DFT results

When the reaction [C6H6N]* + Hf(NMe2)4 → NMe2* + [C6H6N]Hf(NMe2)3 (Hf(NMe2)4 = tetrakis(dimethylamido)hafnium) at a full inhibitor layer of aniline (bound by aniline → C6H6N* + ½ H2; 3.9 per nm²) on bare Cu(100) slab (1.01 nm² cell) is calculated with rev-vdW-DF2//r2SCAN+rVV10 (remark: not checked against measurements; a surface atom is drawn up, over an unknown barrier; an inhibitor lifts off the surface, over an unknown barrier; an unconfirmed saddle), the energy of the transition state with respect to the separated reactants is 1.26 eV and the transition-state energy relative to the adsorbed state is 1.94 eV. When the reaction O-H* + HfCpCl3 → O-Hf(C5H5)Cl2* + HCl (HfCpCl3 = trichloro(cyclopentadienyl)hafnium) at a full inhibitor layer of aniline (bound by aniline + OH* → C6H6N* + H2O; 4.2 per nm²), less one molecule per cell, on amorphous HfO2 with 6.7 OH/nm² (1.19 nm² cell) is calculated with optB88-vdW//r2SCAN+rVV10 (remark: not checked against measurements; from a constrained structure, not a true saddle; one patch of a glass that a learned potential made; the true top may be higher), the energy of the transition state with respect to the separated reactants is 0.08 eV, the transition-state energy relative to the adsorbed state is 1.03 eV and the ΔE‡ shift of the TS level by the inhibitor (inhibited − uninhibited, best site on each) is 1.27 eV. When the reaction [C6H5N]H* + Mo(NMe2)4 → [C6H5N]Mo(NMe2)3* + HNMe2 (Mo(NMe2)4 = tetrakis(dimethylamido)molybdenum) at a full inhibitor layer of aniline (bound by aniline → C6H6N* + ½ H2; 2.7 per nm²) on bare W(110) (1.48 nm² cell) is calculated with r2SCAN+rVV10 (remark: not checked against measurements), the energy of the transition state with respect to the separated reactants is 0.53 eV, the transition-state energy relative to the adsorbed state is 1.35 eV, the ΔEr for forming the adsorbed products from the non-interacting reactants is -0.98 eV and the reaction energy from the separated reactants to the separated products is -0.56 eV. We ran rev-vdW-DF2//r2SCAN+rVV10 on the reaction Ru(cymene)(chd) → Ru(chd)* + cymene* (Ru(cymene)(chd) = (1,3-cyclohexadiene)(p-cymene)ruthenium) at a full inhibitor layer of aniline (bound by aniline → C6H6N* + ½ H2; 4.5 per nm²) on bare TiN(100) (1.78 nm² cell) (remark: not checked against measurements; a surface atom is drawn up, over an unknown barrier; from a constrained structure, not a true saddle; its electronic state is in doubt) and found that its energy of the transition state with respect to the separated reactants is 5.49 eV, its transition-state energy relative to the adsorbed state is 6.04 eV and its ΔE‡ shift of the TS level by the inhibitor (inhibited − uninhibited, best site on each) is 5.47 eV. When the reaction [C5H14NSi]* + InCp → C5H5* + [C5H14NSi]In* (InCp = (cyclopentadienyl)indium) at a full inhibitor layer of (dimethylamino)trimethylsilane (bound by SiMe3(NMe2) → SiC5H14N* + ½ H2; 2.0 per nm²) on bare Mo(110) slab (1.54 nm² cell) is calculated with rev-vdW-DF2//r2SCAN+rVV10 (remark: not checked against measurements; from a constrained structure, not a true saddle), the energy of the transition state with respect to the separated reactants is 0.56 eV and the transition-state energy relative to the adsorbed state is 0.92 eV. We ran optB88-vdW//r2SCAN+rVV10 on the reaction O-H* + HfCl4 → O-HfCl3* + HCl at a full inhibitor layer of (dimethylamino)dimethyl(3,3,3-trifluoropropyl)silane (bound by SiMe2(C2H4CF3)(NMe2) + H* → SiC5H10F3* + C2H7N; 2.1 per nm²) on amorphous SiO2 with 4.1 OH/nm² (1.45 nm² cell) (remark: not checked against measurements; one patch of a glass that a learned potential made; the slab has a lower form) and found that its energy of the transition state with respect to the separated reactants is 0.09 eV, its transition-state energy relative to the adsorbed state is 0.83 eV, its ΔE‡ shift of the TS level by the inhibitor (inhibited − uninhibited, best site on each) is 0.78 eV, its ΔEr for forming the adsorbed products from the non-interacting reactants is -0.18 eV and its reaction energy from the separated reactants to the separated products is 0.02 eV. We ran rev-vdW-DF2//r2SCAN+rVV10 on the reaction TiBr4 → TiBr3* + Br* at a full inhibitor layer of aniline (bound by aniline → C6H6N* + ½ H2; 1.9 per nm²) on bare Ru(0001) slab (1.57 nm² cell) (remark: not checked against measurements; from a constrained structure, not a true saddle) and found that its energy of the transition state with respect to the separated reactants is -3.38 eV and its ΔE‡ shift of the TS level by the inhibitor (inhibited − uninhibited, best site on each) is 0.35 eV. When the reaction N-[C6H12BO2]* + Ru(EtCp)2 → N-Ru(EtCp)* + [C6H12BO2]EtCp (Ru(EtCp)2 = bis(ethylcyclopentadienyl)ruthenium) at a full inhibitor layer of pinacolborane (bound by HBpin + H* → BC6H12O2* + H2; 1.7 per nm²) on amorphous Si3N4 with 4.3 NH2 and 4.3 NH per nm² (1.16 nm² cell) is calculated with r2SCAN+rVV10 (remark: not checked against measurements; from a constrained structure, not a true saddle; its edge-sharing tetrahedra may be unusually reactive; one patch of a glass that a learned potential made; the slab has a lower form), the energy of the transition state with respect to the separated reactants is 5.50 eV and the transition-state energy relative to the adsorbed state is 6.24 eV.